Calculated properties

| Formula | Case | Functional | Remark | Result |
|---|---|---|---|---|
| substrate-free Hf₀.₅Zr₀.₅O₂ film with a thickness of 2 cation layers, cut parallel to the (100) plane of the polar Pca21 crystal | polar along c, Hf and Zr ordered in alternate layers, after adsorption of 2 H₂O on each face of the 26 Å² cell | HSE06 on r²SCAN+rVV10 geometries | the same calculation in r2SCAN+rVV10 missed its lab check; rough, as the bare film leaves this phase | mean H₂O uptake energy per molecule, relative to the adsorbate-free film (negative if downhill) -0.992 eV |
| isolated AlN(0001) slab of 3 cation planes built from the P6_3mc wurtzite phase | 2×2 cell, with 1 × (N³⁻ added on the positive face and N³⁻ taken off on the negative face) per 33 Å² cell | r²SCAN on r²SCAN+rVV10 geometries | not checked against measurements; unsure, as the film's gap is nearly or fully closed in r2SCAN+rVV10; rough, as the bare film leaves this phase | reaction energy per pair of charges placed on the surfaces, relative to the clean slab (negative if favourable) 6.308 eV |
| substrate-free ZrO₂ film with a thickness of 8 cation layers, cut parallel to the (011) plane of the polar Pca21 crystal | 1 by 2 cell, polar axis c, positive face gains 1 F⁻ and negative face has as many O swapped out for F per 76 Å² cell | r²SCAN+rVV10 | not checked against measurements; includes the effect of the field from its faces' net charge; it may have no barrier to the lower form; rough, as the bare film leaves this phase; only metastable | formation energy per surface charge pair from the bare film and HF, with H₂O as byproduct (negative values are favorable) -0.756 eV |
| isolated GaN(0001) slab of 4 cation planes built from the P6_3mc wurtzite phase | 2×2 in-plane cell, positive termination decorated with F⁻ and negative termination with H⁺, 3 of each per 35 Å² | r²SCAN+rVV10 | not checked against measurements; rough, as the bare film leaves this phase | reaction energy relative to the bare film per pair of charges added to the surfaces, with uptake of HF (negative if favorable) -3.553 eV |
| a free-standing (0001) film of 4 cation layers cut from hexagonal (P-3m1) La2O3 | indexed on a 3.9 × 3.9 × 6.1 Å cell, 2×2 cell, with 3 H2O taken up on each face per 53 Å² cell | one-shot HSE06 on r²SCAN+rVV10 orbitals and geometries | the same calculation in r2SCAN+rVV10 missed its lab check; the film left that phase as it relaxed, and what it became depends on the search; the phase may yet survive in DFT | mean H₂O uptake energy per molecule, relative to the adsorbate-free film (negative if downhill) -1.286 eV |
| substrate-free HfO₂ film with a thickness of 6 cation layers, cut parallel to the (001) plane of the polar Pca21 crystal | polar axis: c, substitution: O → 2 F, substitutions per face per cell: 1, cell area: 26 Å², face labels: by as-cut polarization | PBEsol on r²SCAN+rVV10 geometries | not checked against measurements; the film left that phase as it relaxed, and what it became depends on the search; rough, as the bare film leaves this phase | oxygen-to-fluorine substitution energy of the bare film per O replaced by 2 F (reactant HF, byproduct H₂O, negative if favorable) -2.358 eV |
| isolated ZnO(0001) slab of 3 cation planes built from the P6_3mc wurtzite phase | 2×2 slab, positive and negative faces covered with OH⁻ and H⁺, respectively, at 2 per 36 Å² each | PBEsol on r²SCAN+rVV10 geometries | not checked against measurements; rough, as the bare film leaves this phase | reaction energy relative to the bare film per pair of charges added to the surfaces, with uptake of H₂O (negative if favorable) -1.033 eV |